First-principles data

CoPtCu3Al3 in P4mm, in the CoPtNi3Al3 lattice
functional: r2SCAN
magnetic moment per atom: 0.08 μB/atom